DFT results

isolated K⁰–Co⁰ atom pair, lowest electronic state found, relative to the separated-atom limit by scalar-relativistic CCSD(T) (remark: not checked against measurements) => interaction energy at a separation of 0.2 Å 9684.5 eV, interaction energy at a separation of 0.25 Å 6026.7 eV, interaction energy at a separation of 0.3 Å 3888.9 eV, interaction energy at a separation of 0.35 Å 2602.3 eV, interaction energy at a separation of 0.4 Å 1814.6 eV, interaction energy at a separation of 0.45 Å 1316.3 eV
hydroxylated monoclinic ZrO2 (-111) facet with 4.5 μ-OH groups per nm², Si atom (in SiH2; bonded to 2 H, and to 2 O and Zr of the surface) of reacted SiH2I2 (split into SiH2 (on O and Zr), I (on Zr) and I (with no bond to the surface)), surface concentration Γ = 0.75 nm⁻² by PBEsol ΔSCF on r2SCAN+rVV10 geometries (remark: not checked against measurements; other products may be lower) => chemical shift of the silicon 2p3/2 binding energy relative to Si with 2 H and 2 I neighbours in SiH2I2 vapour -1.61 eV
Ir(100) with one Ir atom 1.8 Å below the surface replaced by Cl by RPBE on rescaled rev-vdW-DF2 geometries (remark: the same calculation in rev-vdW-DF2 missed its lab check on pure metals; the real surface reconstructs, unlike this one; metastable, as the impurity lies over 1 eV lower away from the site) => substitutional formation energy E_f (μ_Cl from gaseous HCl minus 1/2 H2, μ_Ir from bulk solid Ir) 5.66 eV, seg. energy (ref. like site at depth 3.8 Å, negative favors this site) 0.20 eV
uncovered (111) face of CoSi2 with a terminal silicon–cobalt–silicon trilayer, Cl atom (bonded to Si and Co of the surface) of reacted BCl3 (split into BCl2 (on Co and Si) and Cl (on Co and Si)), surface concentration Γ = 0.91 nm⁻² by r2SCAN ΔSCF on r2SCAN+rVV10 geometries (remark: not checked against measurements; other products may be lower) => ΔBE(Cl 2p3/2) vs. Cl bonded to B in BCl3(g) (adsorbate-free surface work function Φ added) -2.82 eV, ΔBE_initial(Cl 2p3/2) vs. Cl bonded to B in BCl3(g), with Φ of the adsorbate-free surface added 0.49 eV, electronic relaxation part of the work-function-corrected chlorine 2p3/2 XPS shift vs. Cl attached to B in BCl3 vapour (Φ of the adsorbate-free surface added) -3.31 eV